First-principles data

formula  symmetry  system  method  remark  result
GaAlAsSb  Pmm2  -  DFT (LDA)  doubtful: it includes the strain energy of another functional's geometry  formation energy -0.24 eV per atom
Al₃N₂As  P6₃mc  Zn_Al defect (next to 4 N), 1 in 24  DFT-r2SCAN  -  density of states within about 0.4 eV of the Fermi level 0.072 states/eV per atom
BiSbSSeTe  C2/m  -  OFR2  doubtful: it includes the strain energy of another functional's geometry  energy of mixing from Sb2SSeTe and Bi2SSeTe in the C2/m structure -6.066 meV/atom
HgTl₄S₂(100) surface  P1̄  7.8 Å film  HISS+SOC  -  electron affinity 3.46 eV
Mg₃AuAg₂  P4/mmm  -  LDA (VWN)  -  calculated band gap 0.00 eV
HfMo3Se2Te6  P3m1  As substituting for Te (site 5 of 6), 1 in 24  rev-vdW-DF2  doubtful: it includes the strain energy of another functional's geometry  substitution energy 0.72 eV
V₅Se₄  I4/m  -  DFT (LDA)  -  density of states within about 0.2 eV of the Fermi level 0.769 states/eV per atom
PtPd₄Cu₃  Pmma  neutral Pd_Pt defect, 32-atom cell, from the pure elements  mBEEF  doubtful: it includes the strain energy of another functional's geometry  formation energy 0.13 eV
Sr₂Bi₂O₂Se₃(010) surface  C2/m  8.1 Å film  HSE12  -  electron affinity 2.54 eV
HgIn4P4S  R3m  (11-20) surface, 8.3 Å film  DFT-PBEsol  -  ionization energy 5.38 eV
NaMoF₆(001) surface  Fm3̄m  4.2 Å film  r²SCAN+rVV10  -  magnetic moment 0.12 μB per atom
Ba₆GaBi₂  P6̄2m  -  DFT-PBEsol  -  calculated band gap 0.00 eV
Sc₂HfSiO₇  Cm  neutral V_O defect (site 5 of 5), 44-atom cell, from the pure elements  TM  doubtful: it includes the strain energy of another functional's geometry  formation energy 6.42 eV
Nb₂Cr₃Fe  R3̄m  Ti_Nb defect, 1 in 8  DFT-r2SCAN  -  density of states within about 0.4 eV of the Fermi level 0.821 states/eV per atom; spin polarisation near the Fermi level 26.73 %; net spin moment of the cell 12.93 μB; largest spin moment on one atom 2.500 μB
NbAu₂  I4/mmm  Hf_Nb defect, 1 in 9  vdW-DF2  doubtful: it includes the strain energy of another functional's geometry  substitution energy -1.16 eV
VNi₂Te₃  P2₁/m  ultrathin sheet, 1 layer  DFT-r2SCAN  doubtful: it includes the strain energy of another functional's geometry  formation energy -0.32 eV per atom